Simulation summary

According to DFT (r2SCAN), LaN4NbSr2 in Pmn21 (at 600 K) has a lattice thermal conductivity κ_L in the a direction of 3.6 W/mK, a lattice contribution to the b-axis thermal conductivity of 2.5 W/mK and a lattice thermal conductivity along [001] of 4.5 W/mK. According to DFT (r2SCAN), O6Sc2W in P321 (at 300 K) has a lattice thermal conductivity of 4.3 W/mK, an isotopically pure κ_ph of 4.3 W/mK, a lattice thermal conductivity κ_L for 100 nm grains of 2.8 W/mK, a thermal diffusivity due to phonons of 1.6 mm²/s, a ρc_v of 2.65 MJ/(m³ K) and a heat-capacity-weighted phonon–phonon linewidth in per cent of frequency of 2.6. At the r2SCAN+U level, Cr2O4Ti in I41/amd (at 300 K) shows a lattice thermal conductivity κ_L in the a direction of 12 W/mK, a lattice contribution to the b-axis thermal conductivity of 12 W/mK and a lattice thermal conductivity along [001] of 1.7 W/mK. According to DFT (r2SCAN), AuSiAs in C2 (at 600 K) has a lattice thermal conductivity κ_L in the a direction of 8.9 W/mK, a lattice contribution to the b-axis thermal conductivity of 13 W/mK and a lattice thermal conductivity along [001] of 14 W/mK. At the r2SCAN+rVV10 level, CrGa2S4 in P-1 (at 300 K) shows a lattice thermal conductivity of 9.0 W/mK, an isotopically pure κ_ph of 9.1 W/mK, a lattice thermal conductivity κ_L for 100 nm grains of 5.7 W/mK, a thermal diffusivity due to phonons of 4.9 mm²/s, a ρc_v of 1.84 MJ/(m³ K) and a heat-capacity-weighted phonon–phonon linewidth in per cent of frequency of 1.3. According to r2SCAN+rVV10, ZnAlSbTe in R3m (at 300 K) has a lattice thermal conductivity of 16 W/mK, an isotopically pure κ_ph of 17 W/mK, a lattice thermal conductivity κ_L for 100 nm grains of 7.2 W/mK, a thermal diffusivity due to phonons of 12 mm²/s, a ρc_v of 1.35 MJ/(m³ K) and a heat-capacity-weighted phonon–phonon linewidth in per cent of frequency of 0.67. At the DFT (r2SCAN) level, La3ScO6 in R-3 (at 600 K) shows a lattice thermal conductivity of 2.8 W/mK, an isotopically pure κ_ph of 2.8 W/mK, a lattice thermal conductivity κ_L for 100 nm grains of 2.2 W/mK, a thermal diffusivity due to phonons of 1.2 mm²/s, a ρc_v of 2.40 MJ/(m³ K) and a heat-capacity-weighted phonon–phonon linewidth in per cent of frequency of 6.3. At the r2SCAN+rVV10 level, Ga2Mg2S4Se in P-3m1 (at 600 K) shows a lattice thermal conductivity of 4.3 W/mK, an isotopically pure κ_ph of 4.4 W/mK, a lattice thermal conductivity κ_L for 100 nm grains of 3.3 W/mK, a thermal diffusivity due to phonons of 2.2 mm²/s, a ρc_v of 1.96 MJ/(m³ K) and a heat-capacity-weighted phonon–phonon linewidth in per cent of frequency of 3.6. At the DFT (r2SCAN) level, Fe3O3S2Sr2 in Pbam (at 300 K) shows a lattice thermal conductivity of 1.6 W/mK, an isotopically pure κ_ph of 1.6 W/mK, a lattice thermal conductivity κ_L for 100 nm grains of 1.4 W/mK, a thermal diffusivity due to phonons of 0.64 mm²/s, a ρc_v of 2.47 MJ/(m³ K) and a heat-capacity-weighted phonon–phonon linewidth in per cent of frequency of 6.0. According to r2SCAN+U, BaCo3O14P4 in P21/c (at 600 K) has a lattice thermal conductivity of 1.5 W/mK, an isotopically pure κ_ph of 1.5 W/mK, a lattice thermal conductivity κ_L for 100 nm grains of 1.4 W/mK, a thermal diffusivity due to phonons of 0.52 mm²/s, a ρc_v of 2.97 MJ/(m³ K) and a heat-capacity-weighted phonon–phonon linewidth in per cent of frequency of 4.2. At the r2SCAN+rVV10 level, MnSe4Zr in C2/m (at 600 K) (remark: metallic, and in good metals electrons carry most of the heat; the lattice part leaves out scattering by electrons, so may be too high) shows a lattice thermal conductivity κ_L in the a direction of 0.93 W/mK, a lattice contribution to the b-axis thermal conductivity of 3.4 W/mK and a lattice thermal conductivity along [001] of 2.1 W/mK. According to r2SCAN+U, AgFeO7V2 in P-1 (at 300 K) has a lattice thermal conductivity of 1.7 W/mK, an isotopically pure κ_ph of 1.7 W/mK, a lattice thermal conductivity κ_L for 100 nm grains of 1.6 W/mK, a thermal diffusivity due to phonons of 0.69 mm²/s, a ρc_v of 2.44 MJ/(m³ K) and a heat-capacity-weighted phonon–phonon linewidth in per cent of frequency of 4.4. According to DFT (r2SCAN), BaCa4Cu2N4 in P4/ncc (at 600 K) has a lattice thermal conductivity of 2.1 W/mK, an isotopically pure κ_ph of 2.1 W/mK, a lattice thermal conductivity κ_L for 100 nm grains of 1.7 W/mK, a thermal diffusivity due to phonons of 1.0 mm²/s, a ρc_v of 2.07 MJ/(m³ K) and a heat-capacity-weighted phonon–phonon linewidth in per cent of frequency of 3.6. According to DFT (r2SCAN), brannerite-type cadmium metavanadate (at 600 K) has a lattice thermal conductivity κ_L in the a direction of 1.8 W/mK, a lattice contribution to the b-axis thermal conductivity of 4.1 W/mK and a lattice thermal conductivity along [001] of 1.9 W/mK. At the r2SCAN+rVV10 level, BiAuO3 in Pnma (at 600 K) shows a lattice thermal conductivity of 3.2 W/mK, an isotopically pure κ_ph of 3.2 W/mK, a lattice thermal conductivity κ_L for 100 nm grains of 2.6 W/mK, a thermal diffusivity due to phonons of 1.2 mm²/s, a ρc_v of 2.70 MJ/(m³ K) and a heat-capacity-weighted phonon–phonon linewidth in per cent of frequency of 4.9. At the r2SCAN+U+rVV10 level, BiI3-type iron(III) chloride (at 600 K) shows a lattice thermal conductivity κ_L in the a direction of 2.2 W/mK and a lattice contribution to the b-axis thermal conductivity of 2.2 W/mK.